Computed values

PtCd₈Zn₇Si₁₆P₃₂ (I4̄) | r2SCAN | E_f: -0.32 eV atom⁻¹
Lu₄Ni₂PbGe₄ (C2/m) | r2SCAN | E_f: -0.73 eV atom⁻¹
full-Heusler LiPd₂Ge | r2SCAN | E_f: -0.58 eV atom⁻¹
Y₅PdSe₄ (C2/m) | r2SCAN | E_f: -1.80 eV atom⁻¹
SiTeS (P2₁/c) | r²SCAN+D4 | E_f: -0.40 eV atom⁻¹
In3Te2 (R-3m) | r²SCAN+rVV10 | E_f: -0.34 eV atom⁻¹
ScIrSi₂ (Pnma) | r2SCAN | E_f: -0.85 eV atom⁻¹
WGeAs (C2/m) | r²SCAN+rVV10 | E_f: -0.03 eV atom⁻¹